a-HfO2, holes trapped by the film itself, site-to-site average by HSE06 (remark: this method failed its lab check; a learned potential made the glass) => effective electron–electron correlation energy U (charge state +1) -0.78 eV
a-In2O3, Ge substituting for In, site-to-site average by HSE06 (remark: this method failed its lab check; a learned potential made the glass; only 1 of 6 sites gave a value) => effective electron–electron correlation energy U (charge state 0) -1.17 eV